* tetragonal ordered Cd0.5Hg0.5I2 in P-4m2, Hg_Cd[0] center, 24 atoms per supercell, pure elements as reference: PET-MAD-S 1.6+D3(BJ) (machine-learned potential) energy of formation 1.0 eV
* trigonal C2 Ge1 Si2 Sn1 in P3m1, H_i[0] center, 24 atoms per supercell, pure elements as reference: rVV10 (remark: doubtful: it includes the strain energy of another functional's geometry) energy of formation 0.6 eV
* Mg4Ag3Au in Im-3m, neutral Mg-on-Au antisite, 64-atom cell, from the pure elements: r²SCAN energy of formation 1.1 eV
* rhombohedral zirconium tantalum carbide Zr3TaC4 in R-3m, V_Zr[0] center (site 2 of 2), 32 atoms per supercell, pure elements as reference: SCAN (remark: doubtful: it includes the strain energy of another functional's geometry) energy of formation 9.1 eV
* AgInTe2 in R3m, neutral In vacancy, 28-atom cell, from the pure elements: PET-OMAD-S (machine-learned potential) energy of formation 1.5 eV
* HgZnSeTe in R3m, neutral Te interstitial, 28-atom cell, from the pure elements: PET-OMat-S (machine-learned potential) energy of formation 1.8 eV
* monoclinic Ge2 Pd1 Pt3 Si2 in Pm, Ge_Pd[0] center, 32 atoms per supercell, pure elements as reference: optB88-vdW (remark: doubtful: it includes the strain energy of another functional's geometry) energy of formation 2.9 eV
* cubic intermetallic Zr3Cu2Zn in Fd-3m, Zn_Zr[0] center, 24 atoms per supercell, pure elements as reference: GGA-PBEsol energy of formation 0.1 eV
* zincblende zinc telluride, V_Te[0] center, 32-atom simulation cell, Te-rich chemical potentials: PET-OMat-S (machine-learned potential) energy of formation 3.0 eV
* HfSnO4 in I41md, neutral Hf-on-Sn antisite, 24-atom cell, from the pure elements: r²SCAN (remark: doubtful) energy of formation -6.1 eV
* trigonal Hf2 S1 Se2 Te1 in P3m1, Te_S[0] center, 24-atom supercell, +1.2% in-plane biaxial strain, (0001)-oriented in the ordered crystal's frame, pure-element reservoirs: GGA-PBE (remark: doubtful: it includes the strain energy of another functional's geometry) energy of formation 1.5 eV
* Al4PAs3 in Pmm2, neutral Al-on-P antisite, under -2.4% of biaxial strain in the (001) plane, 32-atom cell, from the pure elements: GGA-PBE (remark: doubtful: it includes the strain energy of another functional's geometry) energy of formation 4.4 eV
* triclinic ordered PbSe0.5Te0.5 in P1, V_Pb[0] center (site 6 of 6), 24 atoms per supercell, pure elements as reference: r²SCAN energy of formation 2.3 eV
* hexagonal Br2 P1 Rb1 Ti1 in P-6m2, Cu_i[0] center, 35 atoms per supercell, pure elements as reference: SevenNet-l3i5 (machine-learned potential) (remark: doubtful) energy of formation -0.3 eV
* monoclinic magnesium cadmium oxide Mg5Cd2O7 in C2/m, V_O[0] center (site 3 of 4), 42 atoms per supercell, pure elements as reference: GGA-PBEsol energy of formation 5.3 eV
* trigonal ordered MoSe1.75Te0.25 in P3m1, V_Se[0] center (site 3 of 7), 48 atoms per supercell, pure elements as reference: LDA (remark: doubtful: it includes the strain energy of another functional's geometry) energy of formation 3.3 eV